Computed values

Compound  Symmetry  Case  Theory  Remark  Result
Ca-doped m-HfO2 (P21/c), 3.12 cat% Ca, with 1.56% compensating O vacancies  -  Hf31CaO63 SQS supercell, one configuration, matched to the polar phase's (111) plane at 0% biaxial strain, own lowest-energy orientation  LDA  not checked against measurements; the monoclinic phase is strongly distorted  shortest axis of the pseudocubic unit cell 5.014 angstrom; intermediate pseudocubic lattice parameter 5.120 angstrom; longest cell edge in the pseudocubic setting 5.335 angstrom
Ru(0001), with a full layer of H in fcc hollows  -  C atom (in C9H24NO3Si, which has no bond to the surface; bonded to 2 H, O and C; 3.9 Å above the adsorbate-free surface's top heavy atom) of reacted (3-aminopropyl)triethoxysilane (turned into C9H24NO3Si (with H from the slab, with no bond to the surface)), coverage 0.63 per nm²  PBEsol ΔSCF on r2SCAN+rVV10 geometries  its lab check passed, but had no case like this; other products may be lower; the hole is probably overscreened in this small cell  BE(C 1s) relative to the Fermi edge with single-line experimental calibration 286.60 eV
gas-phase reaction CH3C(CH2)NC(CH3)NC(CH3)CH3 → CH3C(CH3)NC(CH3)NH + CH2CCH2  -  -  RPBE//PBE0-D3(BJ)  not checked against measurements  ΔH_rxn at 298 K 97.3 kJ/mol
electron-impact dissociative attachment of VO2Cl gas forming VO2 and Cl⁻  -  -  B2GP-PLYP-D3(BJ)//ωB97X-D3(BJ)  not checked against measurements  reaction threshold energy from thermochemistry at 0 K 1.31 eV
bare Cu2O(111)  -  ordered monolayer of the thiol C2H6S (R-SH → RS* + H*, R = ethyl, H* on a surface anion), 3.23 molecules per nm², 1 per cell  rev-vdW-DF2  this kind of calculation missed its lab check; such changes were mostly too negative; a non-stoichiometric surface may be more stable; includes a rearrangement of the surface  ΔΦ (vacuum level shift, no band bending) -0.81 eV
gaseous HfCl(NMe2)  -  name: chloro(dimethylamido)hafnium  binary-encounter-Bethe (BEB) theory on Hartree-Fock orbitals with an ωB97M-V threshold  not checked against measurements; Hartree-Fock's electronic state may differ from DFT's; the spin-orbit correction may lower a closed shell slightly too much  Maxwellian EII rate coefficient at kT_e = 2 eV 1.5e-15 m³/s; Maxwellian EII rate coefficient at kT_e = 3 eV 7.4e-15 m³/s; Maxwellian EII rate coefficient at kT_e = 5 eV 3.3e-14 m³/s; Maxwellian EII rate coefficient at kT_e = 10 eV 1.3e-13 m³/s
gas-phase dissociative electron attachment e⁻ + Hthd → (CH3)3CCCHC(O)C(CH3)3⁻ + OH  -  parent molecule: 2,2,6,6-tetramethyl-3,5-heptanedione (enol)  B2GP-PLYP-D3(BJ)//ωB97X-D3(BJ)  not checked against measurements  reaction threshold energy from thermochemistry at 0 K 3.67 eV
gas-phase reaction SiPh(OMe)3 → SiHPh(OMe)2 + HCHO  -  -  PBE0-D3(BJ)  not checked against measurements  ΔH^‡(298 K), single step 296.0 kJ/mol; entropy of activation at 298 K and 1 bar (one step) -20 J/(mol K)
m-ZrO2 (space group P21/c) with substitutional Al at 12.5% and Ti at 6.25% of cation sites plus charge-compensating vacancies at 3.12% of O sites  -  fully relaxed, single Zr26Al4Ti2O62 SQS  r2SCAN+rVV10  -  direction-averaged clamped-strain static permittivity 20.2; minimum principal value of the static relative permittivity tensor at fixed strain 16.8; intermediate principal clamped static permittivity ε^S 19.9; highest principal static k value at fixed strain 23.9
a-InGaO (In:Ga = 1:1)  -  Ga atom (neighbours O at 1.83, 1.84 and 1.92 Å; nearest metal Ga at 3.22 Å; 1.9 Å from the defect) with the most spin in its sphere at an O vacancy (charge +1; the missing O was bonded to 3 Ga; nearest metals Ga at 1.9 Å, Ga at 2.2 Å, Ga at 2.2 Å, Ga at 3.3 Å and In at 3.3 Å)  LAK on r2SCAN geometries  a learned potential made the glass; it may ionize in a larger cell; this form is never the stable one in HSE06  site-projected s spin magnetisation (PAW sphere) 0.098 electrons; p-orbital spin population in the atom's PAW sphere 0.083 electrons; local d spin magnetization in the PAW sphere 0.007 electrons
Ru5Si3  Pbam  r2SCAN structure, axes c < a < b  r2SCAN with spin–orbit coupling  -  Sharvin conductance per unit area through the (111) plane 0.521 ×10¹⁵ S/m²
TiO2 in the rutile structure with Sn occupying 3 of the Ti sites in 8 formula units  -  one special quasirandom structure, stress-free, Imm2 symmetry, parent rutile axes with a ≤ b  PBEsol on r2SCAN+rVV10 geometries  not checked against measurements; functionals give different space groups  site-averaged aa component of the Ti Born effective charge tensor 5.74 e; avg. Ti Born effective charge (BEC, bb component) 5.74 e; mean titanium Born dynamical charge along c 7.05 e; site-averaged aa component of the Sn Born effective charge tensor 4.53 e; avg. Sn Born effective charge (BEC, bb component) 4.53 e; mean tin Born dynamical charge along c 4.98 e
YF3(010)  -  reaction Y* + 3 F* + Hacac(g) → Y vacancy + YF2(acac)(g) + HF(g) at a top Y atom (originally bonded to 8 F), 1.66 nm² cell  ωB97M-V//r2SCAN+rVV10  r2SCAN+rVV10 missed its lab check on which materials etch  overall ΔE per removed atom 5.77 eV
a-InGaO (In:Ga = 3:1)  -  In atom (neighbours O at 2.10, 2.11, 2.12, 2.15 and 2.22 Å; nearest metal In at 3.16 Å; 2.55 Å from the defect) at an O vacancy (charge +1; the missing O was bonded to 4 In; nearest metals In at 2.0 Å, In at 2.3 Å, In at 2.6 Å, In at 3.4 Å and In at 3.9 Å)  r2SCAN  not checked against measurements; a learned potential made the glass; it may ionize in a larger cell; this method's Ga and In couplings were 30 to 70% too small in two measured radicals; the isotropic part lacks core polarization; this form is never the stable one in HSE06  isotropic hyperfine constant A_iso of ¹¹⁵In 237 MHz; principal value of A(¹¹⁵In) with the smallest magnitude 226 MHz; ¹¹⁵In hyperfine interaction along the principal axis of second-strongest coupling 226 MHz; largest-magnitude principal value of the ¹¹⁵In hyperfine tensor 258 MHz
Cu2O-capped fcc Cu(110) with a thin, melt-quenched cap  -  39 atoms/nm² layer, averaged over 2 samples, 108 Å² surface cell  LAK + Boltzmann transport  the same calculation in r2SCAN missed its lab check; a learned potential made the layer  diffuse scattering fraction 1 - p (0 for specular scattering) 0.635; one surface's contribution to (ρ − ρ_0)d in a thick film, averaged over all current directions 8.37 μΩ cm nm; excess resistivity × film thickness per surface, thick-film limit, for current flow along [1-10] 7.99 μΩ cm nm; excess resistivity × film thickness per surface, thick-film limit, for current flow along [001] 8.75 μΩ cm nm
Cu (fcc) sigma-9 (114)[1-10] symmetric tilt boundary containing Al  -  area per solute atom of 1.08 nm²  RPBE  only its sign in r2SCAN was checked against measurements  Rice-Wang change in work of separation per solute atom, solute at its most stable site on either fracture surface (negative if embrittling) -0.01 eV
alpha-germanium  -  substitutional Ti impurity, spin state with total moment 0 μB for defect charge 0 and 1 μB for defect charge -1  r2SCAN  such energies were too low in their lab check  vertical emission energy for radiative electron capture at charge state 0 0.06 eV; vertical optical ionization energy, electron to the conduction band, initial charge state -1 0.11 eV; E_em for hole capture at q = -1 (vertical, if radiative) 0.34 eV; vertical optical transition energy for hole ionization at q = 0 0.39 eV
aqueous [MnCl(OH)(H2O)4]  -  octahedral, sextet  ωB97M-V/SMD//B3LYP-D4 with no outer waters  a structure keeps a stray imaginary mode  intrinsic atomic orbital (IAO) charge of the Mn atom 1.40 e; intrinsic atomic orbital (IAO) partial charge of the Cl ligand -0.81 e; mean net charge per inner-sphere water molecule in the intrinsic atomic orbital basis 0.04 e; intrinsic atomic orbital (IAO) charge of the hydroxo ligand -0.75 e; most positive IAO partial charge among the hydrogen atoms 0.428 e; spin density condensed to the manganese atom 4.79
bond scission of adsorbed CCHCH(O)CHC that gives CCHCHCHC* and O* on iridium (111)  -  -  rev-vdW-DF2  this method missed its lab check  forward activation barrier from the adsorbed reactant 0.54 eV
gas-phase reaction P(NEt2)3 → P(NEt2)2 + NEt2  -  -  ωB97M(2)//PBE0-D3(BJ)  not checked against measurements  bond dissociation energy at 298 K (as an enthalpy) 284.6 kJ/mol
Ga2O3 in the amorphous state  -  Ga atom (bonded to 5 O at 1.89 to 1.99 Å), quenched sample no. 3, free of defects  LAK on r2SCAN geometries  such values missed their lab check; a learned potential made the glass  ⁷¹Ga C_Q 30.2 MHz
SiMe3(NHSiMe3) adsorbed on fluorinated monoclinic ZrO2(-111), with 18.0 F per nm²  -  molecular adsorbate, areal density 0.75 nm⁻²  HSE06-D3//r2SCAN+rVV10  not checked against measurements; the surface is metastable, as it has a lower form; a bond of the surface opens  E_slab+ads − E_slab − E_ads,free -0.97 eV
amorphous In-Ga-Zn oxide (In:Ga:Zn = 3:1:2)  -  O atom (bonded to 1 In, 2 Ga and 1 Zn; 3.11 Å from the defect) at an O vacancy (charge +2; the missing O was bonded to 2 In and 1 Ga; nearest metals In at 2.2 Å, In at 2.5 Å, Ga at 3.0 Å, Ga at 3.1 Å and In at 3.3 Å)  HSE06 on r2SCAN geometries  such values missed their lab check; a learned potential made the glass; includes a lasting rearrangement of the glass  ¹⁷O NMR quadrupolar coupling parameter C_Q -3.92 MHz
ferroelectric LiNbO3  R3c  Ru on Li's site  DD-RSH-CAM  -  FWHM at 300 K of the luminescence from hole capture by a centre of charge +2 0.71 eV